A surface Rh atom (bonded to 9 Rh, and to N of the adsorbate; 0.1 Å above the adsorbate-free surface's top heavy atom) beside intact adsorbed HNEtMe on bare Rh(111) (coverage 1.01 per nm²) was studied in r2SCAN on r2SCAN+rVV10 geometries, where its Bader charge of Rh (ground state) equals 0.11 e and its Bader charge of Rh (with the core hole, counting its charge) equals -0.02 e.